Calculated properties

When As_i in Si (charge 0, spin 1/2, about Cs symmetry, nucleus: Si with 4 Si at 2.31 to 2.36 Å, 3.77 Å from the atom with the most spin, mean of 2 alike) is calculated with PBEsol on HSE06 geometries, the net spin on the atom (in its Voronoi cell) is 0.017 electrons. When F on C's site in 4H-SiC (P63mc) (4H polytype, charge 0, spin 1/2, on the quasi-cubic site of C, about Cs symmetry, nucleus: Si with 4 C at 1.88 to 1.89 Å, 4.93 Å from the atom with the most spin, mean of 2 alike) is calculated with HSE06, the net spin on the atom (in its Voronoi cell) is 0.008 electrons, the net s spin on the atom (in its PAW sphere) is 0.003 electrons and the net p spin on the atom (in its PAW sphere) is 0.003 electrons.